{"compound": "thermal atomic layer deposition of Ru on Ru(0001) from Ru(dmbd)(CO)3 and CH3CH(CH3)OH, with the metal precursor dosed first", "system": "doses: 10 Pa for 2 s then 100 Pa for 10 s, with 5 s purges, dmbd: 2,3-dimethylbutadiene", "method": "a mean-field microkinetic model on optB88-vdW//rev-vdW-DF2 (worse than guessing on published processes)", "remark": "this model missed its lab check; the model has no sink for the precursor's carbon, so any that stays limits growth; unlimited, CVD-like growth from an endless supply of gas, with solid C favoured; the precursor alone deposits more if its residues can form a compound", "net Ru GPC at 400 °C [atoms/nm²]": 0.25}